Compound & Symmetry & System & experiment & Method & Remark & Result \\
\hline
defect chalcopyrite zinc indium selenide & - & neutral missing zinc atom, referenced to the elemental phases, 35 atoms per supercell, biaxial ε∥ = -1% in (001) & - & DFT-PBE & - & formation energy 3.3 eV \\
CoNiGeSi & Pmn21 & (010) surface, 10.6 Å thin film & - & DFT (r2SCAN) & - & computed energy gap 0.0 eV \\
CuGaSSe & P3m1 & (11-20) surface, 5.9 Å thin film & - & DFT-PBE & - & average nearest-neighbor distance ⟨dNN⟩ 2.339 angstrom; extent of the slab's atomic coordinates along the surface normal 4.646 angstrom; minimum distance between any two atoms 2.282 angstrom \\
Y2O2Se & P-3m1 & (11-20) surface, 7.7 Å film & - & PBE0@PBE & - & VBM depth below vacuum 5.4 eV \\
Nb2CN & P-3m1 & (10-10) surface, 7.8 Å thin film & - & DFT-PBEsol & - & workfunction 3.7 eV \\
vanadium dioxide(R) & - & - & - & DFT (LDA) & doubtful & electronic density of states near the Fermi level (within about 0.2 eV) 0.804 states/eV per atom \\
alpha-tin monoxide & P4/nmm & two-dimensional (2D) nanosheet, 1L & SnO (P4/nmm): electron affinity = 3.8 eV (printed film about 4 nm thick, UPS) & DFT (LDA) & - & EA 2.7 eV \\
NaLi2N3C3O3 & Cm & - & - & DFT-PBE & - & crystal density 1.789 g/cm3; average nearest-neighbor distance ⟨dNN⟩ 1.458 angstrom; a-axis lattice constant 6.050 angstrom; lattice parameter b 10.22 angstrom; c 5.141 angstrom; conventional-cell β 108.0 ° \\
WSeTe & P63mc & - & - & CHGNet 0.3.0+D3(BJ) (machine-learned potential) & - & volume per atom 22 Å3/atom \\
ordered W0.5Mo0.5Te2 & Pmma & two-dimensional (2D) nanosheet, 1L & - & HSE06@PBE & - & EA 3.3 eV \\
WAlBi & I4mm & (100) surface, 8.8 Å film & - & DFT-PBE & - & surface energy γ 1.5 J/m2 \\
NaInO2 & R-3m & - & - & DFT-PBEsol & - & largest normal-mode wavenumber at the simulation cell's Brillouin-zone center 473.8 cm⁻¹ \\